Calculated properties

crystal	symmetry	system	method	remark	electron affinity [eV]	expt.
Hf2N2IBr	-	two-dimensional structure	revPBE	doubtful	4.24	-
(010)-oriented BiIn2Ag3O6 surface	C2/m, monoclinic	5.1 Å slab	PBEsol+D3(BJ)	-	3.63	-
BN	Fmm2, orthorhombic	two-dimensional structure, 3-layer slab	revPBE	-	1.68	BN (cubic, F-43m): electron affinity -0.3 eV
TiPbCl6	R3, rhombohedral	two-dimensional structure, 2-layer slab	HSE03	doubtful: the cells may differ in a second way, such as a distortion that only some of them made, so their differences needn't come from the stated change	5.48	-